First-principles data

Zr2CAl MAX phase in P63/mmc (on the lattice of Zr2CSn) was studied in DFT-PBEsol, where its electronic density of states near the Fermi level (within about 0.2 eV) equals 0.337 states/eV per atom. Within DFT-r2SCAN, Se in C2/m (at 2 GPa) (remark: doubtful) is found to have an electronic density of states near the Fermi level (within about 0.2 eV) of 0.118 states/eV per atom. VCoGe in P63/mmc was studied in DFT-PBE, where its electronic density of states near the Fermi level (within about 0.2 eV) equals 1.030 states/eV per atom. Pb3Ge5 in No. 21 was studied in MS2, where its electronic density of states near the Fermi level (within about 0.2 eV) equals 0.469 states/eV per atom. Within LDA (VWN), WMoN2 in Pmm2 (-3% biaxial strain in the (100) plane) (remark: doubtful: the k-mesh, or the interpolation on it, may be too coarse) is found to have an electronic density of states near the Fermi level (within about 0.2 eV) of 0.517 states/eV per atom. Within DFT-PBEsol, NiCuZn2 in No. 47 (-2.4% (010) biaxial strain) is found to have an electronic density of states near the Fermi level (within about 0.2 eV) of 0.417 states/eV per atom and a Fermi-surface average of v_F of 6.407 10⁵ m/s. Within PW91, ScZrVMn in No. 47 (+4.5% shear, axes [100] and [010]) (remark: not the ground state) is found to have an electronic density of states near the Fermi level (within about 0.2 eV) of 1.308 states/eV per atom, a Fermi-surface average of v_F of 2.463 10⁵ m/s, a spin polarisation near the Fermi level of -35.44 % and a largest atomic spin magnetic moment of 1.859 Bohr magnetons. bcc tungsten (-2% (001) biaxial strain) was studied in DFT-PBEsol, where its electronic density of states near the Fermi level (within about 0.2 eV) equals 0.463 states/eV per atom, its Fermi-surface average of v_F equals 8.313 10⁵ m/s and its average in-plane normal stress (+ tensile, − compressive) equals -12.02 GPa. TiYAl2O6 in No. 123 was studied in DFT-r2SCAN, where its electronic density of states near the Fermi level (within about 0.2 eV) equals 0.131 states/eV per atom, its spin polarisation near the Fermi level equals 100 % and its largest atomic spin magnetic moment equals 1.042 Bohr magnetons. Within DFT (LDA), TaNb3C2N2 in Cm (-2% uniaxial strain along [010]) is found to have an electronic density of states near the Fermi level (within about 0.2 eV) of 0.421 states/eV per atom, a strain energy per atom of 2.357 meV per atom and a longitudinal stress in uniaxial tension (+) or compression (−) of -2.897 GPa. Within SCAN, AlSi2O6 in No. 21 is found to have an electronic density of states near the Fermi level (within about 0.2 eV) of 0.683 states/eV per atom. Within WC, HfNb4N5 in No. 87 is found to have an electronic density of states near the Fermi level (within about 0.2 eV) of 0.316 states/eV per atom. Within DFT-PBEsol, CrMoCN in No. 187 (at a pressure of 4 GPa) is found to have an electronic density of states near the Fermi level (within about 0.2 eV) of 0.365 states/eV per atom. TaMoN2 in No. 166 was studied in AM05, where its electronic density of states near the Fermi level (within about 0.2 eV) equals 0.659 states/eV per atom and its Fermi-surface average of v_F equals 5.654 10⁵ m/s. TaW2N3 in P-3m1 (on the lattice of TaNb2N3) was studied in DFT-PBEsol, where its electronic density of states near the Fermi level (within about 0.2 eV) equals 0.507 states/eV per atom. TaVS5 in I4mm (at 3 GPa) was studied in TPSS, where its electronic density of states near the Fermi level (within about 0.2 eV) equals 0.543 states/eV per atom. Within optB86b-vdW, HfTiGe2 in No. 65 (fixed HfTiSi2 cell) is found to have an electronic density of states near the Fermi level (within about 0.2 eV) of 0.454 states/eV per atom. Within DFT-r2SCAN, Ni3Al4 in No. 12 is found to have an electronic density of states near the Fermi level (within about 0.2 eV) of 0.483 states/eV per atom. Within DFT (LDA), HfTi3Si2Ge2 in No. 6 (-2% [100] uniaxial strain) is found to have an electronic density of states near the Fermi level (within about 0.2 eV) of 0.284 states/eV per atom. Within DFT (LDA), Zr2SiGe in No. 31 is found to have an electronic density of states near the Fermi level (within about 0.2 eV) of 0.229 states/eV per atom. Within DFT-PBEsol, AgCu2Sn in No. 187 (+1.6% equibiaxial strain in (0001), other strain components zero) is found to have an electronic density of states near the Fermi level (within about 0.2 eV) of 0.416 states/eV per atom, a Fermi-surface average of v_F of 9.305 10⁵ m/s, a strain energy per atom of 5.474 meV per atom and an average in-plane normal stress (+ tensile, − compressive) of 3.121 GPa. Li3Hg in No. 225 was studied in revPBE, where its electronic density of states near the Fermi level (within about 0.2 eV) equals 0.410 states/eV per atom and its Fermi-surface average of v_F equals 8.003 10⁵ m/s. PbSnO2Se in No. 107 was studied in DFT-r2SCAN, where its electronic density of states near the Fermi level (within about 0.2 eV) equals 0.372 states/eV per atom. Within DFT-PBE, silicon carbide in No. 187 is found to have an electronic density of states near the Fermi level (within about 0.2 eV) of 0.288 states/eV per atom, a Fermi-surface average of v_F of 10.81 10⁵ m/s and an energy relative to the Cm phase of 574.5 meV per atom.